Simulation summary

crystal, space group, functional, lowest q = 0 optical phonon frequency ν_opt (minus sign if imaginary) [cm⁻¹]
LiCu2BiS4, I-42m, HSE12, 70.09
Ir2Te, P63/mmc, GGA-PBEsol, 61.88